[DD-PBE0 on HSE06 geometries] beta-Ga2O3 (space group C2/m), N on O's site next to interstitial H, charge +1, spin 1/2, on the O site with 3 Ga at a mean 1.87 Å, about C1 symmetry (remark: this charge is never the stable one): total net spin on gallium atoms = -0.01 electrons, total net spin on hydrogen atoms = 0.00 electrons, total net spin on nitrogen atoms = 0.89 electrons, total net spin on oxygen atoms = 0.12 electrons
[HSE] monoclinic InGaZnO₄ (space group P2/m, monoclinic), manganese-on-gallium substitution, Ga and Zn ordered in rows, charge 0, spin 2, about Cs symmetry: total net spin on gallium atoms = 0.01 electrons, total net spin on indium atoms = 0.01 electrons, total net spin on manganese atoms = 3.78 electrons, total net spin on oxygen atoms = 0.18 electrons, total net spin on zinc atoms = 0.02 electrons
[DD-PBE0 on HSE06 geometries] hexagonal GaN, antimony-on-nitrogen substitution, charge +2, spin 1, about C1 symmetry (remark: the ground state is unsure): total net spin on gallium atoms = 0.31 electrons, total net spin on nitrogen atoms = 0.89 electrons, total net spin on antimony atoms = 0.80 electrons